Calculated properties

At the r2SCAN level, Ga5Ge3 (P6/mmm, #191) shows a net moment of 0.0 μB/atom.

At the r2SCAN+rVV10 level, CuInGe2P4 (P-42c) shows a net moment of 0.0 μB/atom.

At the r2SCAN level, SnTa (P-3m1, #164) shows a net moment of 0.0 μB/atom.

At the r2SCAN+D4 level, W26S53 (P1, #1) shows a net moment of 0.0 μB/atom.

At the HSE06 level, MoV2O5 (C2/c, #15) shows a net moment of 0.0 μB/atom.

According to r2SCAN, MoTi3 (R-3m, #166) has a net moment of 0.6 μB/atom.

According to r2SCAN+rVV10, Cs8O5N9SeF (P1, #1) has a net moment of 0.0 μB/atom.

According to r2SCAN, ZnW2O5 (R3m) (remark: the magnetic order is undecided) has a net moment of 0.0 μB/atom.

At the r2SCAN+U level, MoIn3O6 (Ia-3, #206) shows a net moment of 0.0 μB/atom.

According to r2SCAN+rVV10, Sc3BiO6 (Pc, #7) has a net moment of 0.0 μB/atom.

At the r2SCAN level, LuFe (Cmcm) shows a net moment of 0.0 μB/atom.

At the r2SCAN+rVV10 level, MoSe (Pmm2, #25) shows a net moment of 0.0 μB/atom.

According to r2SCAN+rVV10, Ru3Te5 (P21/c, #14) has a net moment of 0.0 μB/atom.

According to r2SCAN+rVV10, Sn4Sr (R-3m, #166) has a net moment of 0.0 μB/atom.

According to r2SCAN+rVV10, RuCr2Sb6 (I4/mcm, #140) (remark: the magnetic order is undecided) has a net moment of 0.8 μB/atom.

According to HSE06, marcasite LiO2 has a net moment of 0.0 μB/atom.